With HSE06, we obtain for the (0001) surface of Mg2PtAl in P63/mmc (12.9 Å film) (remark: doubtful: it includes the strain energy of another functional's geometry) a surface energy of 0.8 J/m².

Calculations on the Hf₂Zr₃N₄ (101̄1) surface in #164 (10.9 Å thick layer) with PBEsol yield a surface energy of 2.3 J/m².

With PET-OMat-S (machine-learned potential), we obtain for the Rh₃Pt (110) surface in #123 (7.6 Å thick layer) a surface energy of 2.3 J/m².

Calculations on the Ta₂NbW₅ (100) surface in #139 (4.5 Å thick layer) with HSE12s (remark: doubtful: it includes the strain energy of another functional's geometry) yield a surface energy of 3.4 J/m².

With PBEsol, we obtain for the Ta₇V₆ (101̄1) surface in #166 (4.3 Å thick layer) a surface energy of 3.0 J/m².

With r2SCAN, we obtain for the (100) surface of HoMn2Si2 in I4/mmm (3.8 Å film) (remark: doubtful: the cell isn't fully relaxed) a surface energy of 1.8 J/m².

Calculations on the ZrIr₂In (100) surface in #139 (4.3 Å thick layer) with r²SCAN+D3(BJ)-ATM yield a surface energy of 2.2 J/m².

With HSE06, we obtain for the ScPd (110) surface in #63 (9.4 Å thick layer) (remark: doubtful: it includes the strain energy of another functional's geometry) a surface energy of 1.5 J/m².

With PET-MAD-S 1.6 (machine-learned potential), we obtain for the Hf₂TaAu (110) surface in #123 (11.8 Å thick layer) a surface energy of 2.0 J/m².

Calculations on the MgSiPAs (010) surface in #9 (4.1 Å thick layer) with LDA (remark: doubtful: it includes the strain energy of another functional's geometry) yield a surface energy of 0.8 J/m².

With HSE06, we obtain for the (11-20) surface of VB3 in R-3m (7.3 Å film) (remark: doubtful: it includes the strain energy of another functional's geometry) a surface energy of 3.5 J/m².

With PET-OMat-S (machine-learned potential), we obtain for the Ni₂CuIn (100) surface in #119 (9.3 Å thick layer) a surface energy of 1.5 J/m².

Calculations on the B19 MoRh (100) surface (11.0 Å thick layer) with PET-OMat-S (machine-learned potential) yield a surface energy of 2.2 J/m².

Calculations on the CsPb₂F₅ (100) surface in #139 (9.4 Å thick layer) with SevenNet-l3i5 (machine-learned potential) (remark: doubtful: the cells may differ in a second way, such as a distortion that only some of them made, so their differences needn't come from the stated change) yield a surface energy of 0.1 J/m².

Calculations on the AgF (101̄0) surface in #194 (5.3 Å thick layer) with HSE06 (remark: doubtful: it includes the strain energy of another functional's geometry) yield a surface energy of 0.3 J/m².

Calculations on the ScV₂B₆ (101̄0) surface in #191 (9.1 Å thick layer) with PBEsol yield a surface energy of 4.3 J/m².